Within r2SCAN, the coincidence interface of Cu(111) with two sheets of 2H-MoS2 (matched at 19:12 surface cells, rotated by 6.6°, MoS2 strained by -0.2% and -0.2%) (remark: not checked against measurements; an idealized interface) is found to have a work of cleavage in Cu, interfacial layer retained at the interface of 2.95 J/m2.
the coincidence interface of Cu(111) with Ta-terminated trigonal Ta2N(0001) (matched at 13:9 surface cells, rotated by 13.9°, Ta2N strained by -1.2% and -1.2%) was studied in r2SCAN (remark: not checked against measurements; an idealized interface), where its work of cleavage in Cu, interfacial layer retained at the interface equals 2.92 J/m2.
the coincidence interface of Cu(111) with O-terminated α-quartz SiO2(0001) (matched at 4:1 surface cells, rotated by 0°, SiO2 strained by 2.8% and 2.8%) was studied in PBEsol (remark: not checked against measurements; an idealized interface; the bare oxygen-rich face may have a lower form; the clean interface may be only metastable), where its work of cleavage in Cu, interfacial layer retained at the interface equals 3.32 J/m2.
Within PBEsol, the coincidence interface of Cu(111) with N-terminated TiN(111) (matched at 4:3 surface cells, rotated by 30°, TiN strained by -2.4% and -2.4%) (remark: not checked against measurements; an idealized interface) is found to have a work of cleavage in Cu, interfacial layer retained at the interface of 3.56 J/m2.
Within r2SCAN, the coincidence interface of Cu(111) with N-terminated WC-type TaN(0001) (matched at 4:3 surface cells, rotated by 30°, TaN strained by -0.6% and -0.6%) (remark: not checked against measurements; an idealized interface) is found to have a work of cleavage in Cu, interfacial layer retained at the interface of 3.32 J/m2.